Simulation summary

Ni4GeSi3 [P21] (at 4 GPa) was studied in PBEsol, where its length of lattice vector a equals 5.170 Å, its lattice parameter b equals 5.546 Å, its lattice parameter c equals 6.632 Å, its mass density equals 6.841 g cm⁻³, its mean NN distance equals 2.267 Å and its shortest Ge–X distance (X in the first shell) equals 2.313 Å.